hexagonal La₃CuPbSe₇ in No. 173 by LAK → calculated Eg (direct) 0.747 eV
trigonal La₂SiBr₂ in No. 164 by PET-OMAD-S+D3(BJ) (machine-learned potential) (remark: without LO-TO splitting) → highest optical phonon frequency at Γ 262 cm-1
NbSn2S2Se4 in P3m1, -1.2% biaxial strain in the (0001) plane by SCAN+rVV10 → volume per atom 23.6 Å3/atom
Y2Sc2Ge2N in I4/mmm by MS2 → D(E) averaged from about 0.2 eV below to about 0.2 eV above EF 0.763 states/eV per atom